DFT results

Formula & Space group & Theory & Phonon-limited resistivity at 300 K [μΩ cm] \\
\hline
Cu1 Sn1 Zr1 & P6$_3$mc & DFT-r2SCAN & 45.6 \\